Task: estimate the PW91 result for CsSr₂AsCl₂ (space group P-6m2, hexagonal) (+2.25% shear strain between [0001] and [1-100]).
Answer: energy relative to the unstrained cell 0.460 meV/atom and shear stress 0.186 GPa

Q: What does GGA-PBE give for AlB2-type MgB₂ (+4.5% uniaxial strain along [1-100]) (remark: without LO-TO splitting)?
A: The top optical phonon is 678 cm-1.

Q: What does DFT-LDA give for Cd4MnS5 (space group R3m) (-2% biaxial strain in the (0001) plane)?
A: The net moment is 0.50 μB/atom.

Q: What does PET-OMat-S (machine-learned potential) give for rutile CoF₂ (remark: not the ground state)?
A: The lowest optical phonon at the zone centre (negative if imaginary) is 59.31 cm⁻¹.

Q: What does PET-OMat-S (machine-learned potential) give for Ti₂V₂Si₃Ni (space group Pm, monoclinic)?
A: The volume is 13.9 Å³/atom.

Task: estimate the r2SCAN meta-GGA result for In₂GaAlO₆ (space group P-6m2, hexagonal) (+2.4% uniaxial strain along [0001]).
Answer: mean electron mass 0.26 m_e

Q: What does PET-MAD-S 1.6+D3(BJ) (machine-learned potential) give for Mg2SO (space group P4/mmm) (+0.5% biaxial strain in the (001) plane)?
A: The energy relative to the unstrained cell is 0.460 meV/atom and the mean in-plane stress, positive in tension is 1.092 GPa.

Q: What does GGA-PBE give for Pb₂HfNbO₆ (space group P4/mmm, tetragonal) (+1.5% biaxial strain in the (100) plane)?
A: The volume is 14.2 Å³/atom.

Q: What does r2SCAN+rVV10 give for K₂AgSbS₄ (space group Fddd, orthorhombic)?
A: The hole mass (harmonic mean over directions) is 1.558 m_e.

Task: estimate the GGA-PBEsol result for In₄Al₂P₃Sb₂As (space group Cm, monoclinic).
Answer: mean distance from the Al site to its 4 nearest neighbours 2.471 Å

Q: What does LAK give for double perovskite Ba₂YNbO₆ (+1% biaxial strain in the (111) plane)?
A: The energy relative to the unstrained cell is 2.365 meV/atom and the mean in-plane stress, positive in tension is 2.539 GPa.

Task: estimate the r2SCAN meta-GGA result for CuAlCr₄S₈ (space group F-43m, cubic) (+0.75% biaxial strain in the (001) plane).
Answer: net moment 0.86 μB/atom

Task: estimate the PET-OMat-S+D3(BJ) (machine-learned potential) result for InGaSeTe (space group P-6m2, hexagonal) (+1% biaxial strain in the (0001) plane, other dimensions held) (remark: without LO-TO splitting).
Answer: top optical phonon 266 cm-1

Task: estimate the GGA-PBEsol result for CoPtNi₆ (space group P4/mmm, tetragonal).
Answer: net moment 0.75 μB/atom

Task: estimate the GGA-PBEsol result for TaSbO5 (space group P2/m).
Answer: hole mass (harmonic mean over directions) 1.509 m_e, shear modulus (Hill average) 68.84 GPa and Young's modulus (Hill average) 178.9 GPa

Task: estimate the r2SCAN meta-GGA result for Sn2GeSi3N8 (space group Pm) (+1.2% uniaxial strain along [001]).
Answer: longest distance from N to its first shell of neighbours 2.023 Å